| compound | space group | method | remark | net moment [μB per atom] |
|---|---|---|---|---|
| SrMg3GeN4 | Cm | r2SCAN | - | 0.00 |
| AgTaWO6 | R3, no. 146 | r2SCAN | - | 0.00 |
| CdNi3O6 | R3, no. 146 | PBE | - | 0.00 |
| Rb2Pt3O8 | C2/m, no. 12 | r2SCAN | the magnetic order is undecided | 0.00 |
| Li6PdBr8 | Pmmm, no. 47 | r2SCAN | - | 0.00 |
| silver antimony sulfide | Fdd2, no. 43 | HSE06+D3 | - | 0.00 |
| Ag2MnV2O8 | P1, no. 1 | r²SCAN+U | - | 0.00 |
| Nb2Ir2InSb | I-42d | PBE | - | 0.00 |
| LiBaNbO4 | I-4 | PBE | - | 0.00 |
| KNiBrCl2 | P4/mmm, no. 123 | r²SCAN+rVV10 | - | 0.00 |
| W2ReB | Pnma, no. 62 | r2SCAN | - | 0.00 |
| CsNa2I3 | Immm, no. 71 | r²SCAN+rVV10 | - | 0.00 |
| TlCdCl3 | Pm-3m | r²SCAN+rVV10 | - | 0.00 |
| lithium orthothiostannate | I4_1/a, no. 88 | r2SCAN | - | 0.00 |
| Mn6RhAl3 | R-3m, no. 166 | r2SCAN | - | 0.68 |
| LaOsIrB2 | C2/c, no. 15 | r2SCAN | - | 0.00 |